Simulation summary

B3-type Al$_{0.67}$Sc$_{0.33}$N with La at 4.17% cation-site occupancy (relaxed lattice parameters and positions (zero stress), one Al$_{30}$Sc$_{16}$La$_2$N$_{48}$ SQS, no configurational averaging) was studied in r2SCAN+rVV10, where its V per cation equals 24.01 Å^3.
P42/nmc-phase Hf$_{0.5}$Zr$_{0.5}$O$_2$ whose cation sites are 3.12% Ba and whose O sites are 1.56% vacant, the vacancies compensating the dopant (in-plane cell vectors of the polar phase's (001) plane scaled by -2% biaxial strain, own orientation of lowest energy, one special quasi-random Zr$_{16}$Hf$_{15}$BaO$_{63}$ cell) was studied in r2SCAN+rVV10 (remark: the tetragonal cell is distorted, and is tetragonal only on average), where its V per cation equals 33.16 Å^3 and its mean in-plane stress (tensile positive) equals -6.1 GPa.
polar o-phase HfO$_2$ with Zr on 25% of cation sites, the dopants occupying neighbouring cation planes one after another, perpendicular to the Pca2_1 c axis (Hf$_{24}$Zr$_8$O$_{64}$ simulation cell under stress-free conditions, homogeneous 180° switching with the roles of the ferroelectric and spacer layers reversed) was studied in r2SCAN+rVV10 (remark: another path to the same state is lower), where its volume per cation at the transition state equals 35.47 Å^3 and its computed electronic band gap (at the transition state) equals 5.24 eV.
polar orthorhombic (Pca21) Hf$_{0.5}$Zr$_{0.5}$O$_2$ with Mg on 3.12% of the cation sites and compensating vacancies on 1.56% of the O sites ((111) film, +1% biaxial strain, Zr$_{16}$Hf$_{15}$MgO$_{63}$ SQS cell, homogeneous polarization switching with polar and spacer layers interchanged) was studied in r2SCAN+rVV10 (remark: the band's highest image may be no saddle; another path to the same state is lower), where its volume per cation at the transition state equals 35.20 Å^3 and its computed electronic band gap (at the transition state) equals 4.37 eV.
Within r2SCAN+rVV10, zinc blende Al0.67Sc0.33N with Si on 12.5% of the cation sites and compensating vacancies on 4.17% of the cation sites (stress-free, one quasi-random Al24Sc16Si6N48 cell) is found to have a V per cation of 22.97 Å^3.
P42/nmc-phase Hf$_{0.5}$Zr$_{0.5}$O$_2$ whose cation sites are 6.25% Sc and whose O sites are 1.56% vacant, the vacancies compensating the dopant (in-plane cell vectors of the polar phase's (001) plane scaled by -2% biaxial strain, own orientation of lowest energy, one special quasi-random Hf$_{15}$Zr$_{15}$Sc$_2$O$_{63}$ cell) was studied in r2SCAN+rVV10, where its V per cation equals 32.34 Å^3 and its mean in-plane stress (tensile positive) equals -7.7 GPa.
wurtzite-structure GaN with 16.7% of its cation sites occupied by Yb (zero pressure, single Ga$_{40}$Yb$_8$N$_{48}$ SQS realization, uniform (no nucleation or domain walls) switching through the layered hexagonal structure) was studied in r2SCAN+rVV10 (remark: 4f levels left out), where its volume per cation at the transition state equals 23.64 Å^3, its axial ratio c/a of the saddle-point configuration equals 1.378 and its computed electronic band gap (at the transition state) equals 1.61 eV.
Within r2SCAN+rVV10, gadolinium- and scandium-doped Pca2_1 HfO$_2$ with the two dopants on 6.25% and 6.25% of the cation sites respectively and 3.12% of the O sites vacant for charge compensation (zero stress, single Hf$_{28}$Gd$_2$Sc$_2$O$_{62}$ SQS, homogeneous polarization switching via the tetragonal phase) (remark: 4f levels left out) is found to have a volume per cation at the transition state of 33.41 Å^3 and a computed electronic band gap (at the transition state) of 4.49 eV.